DFT results

Measurements on FeS (phase not stated) find a formation enthalpy of -100.4 kJ/mol (298 K). rVV10 predicts that tetragonal iron(II) sulfide has a formation energy of -0.6 eV per atom.